First-principles data

samarium oxide fluoride (010) surface (space group Pnma), 3.7 Å thick layer | DFT (r2SCAN) | electron affinity (EA) 4.7 eV
Ag2 Ge1 S2 Te1 (100) surface (space group Imm2), 8.3 Å thick layer | optB88-vdW | electron affinity (EA) 4.4 eV
Cd1 S2 Se1 Zn2 (112̄0) surface (space group R3m), 5.9 Å thick layer | DFT (PBEsol) | electron affinity (EA) 3.8 eV
Al5P2As3 (space group C2), (100) surface, 13.3 Å film | DFT (PBEsol) | electron affinity (EA) 4.4 eV
HgPH3 (space group P21/m), sheet, 3 layers | r2SCAN+rVV10 | electron affinity (EA) 2.8 eV
disodium acetylide (010) surface (space group Immm), 8.1 Å thick layer | DFT (PBEsol) | electron affinity (EA) 2.1 eV
Bi1 Te4 Tl5 (010) surface (space group C2/m), 9.0 Å thick layer | HISS | electron affinity (EA) 3.5 eV
Cd1 S3 Zn2 (112̄0) surface (space group R3m), 3.9 Å thick layer | BLYP | electron affinity (EA) 2.7 eV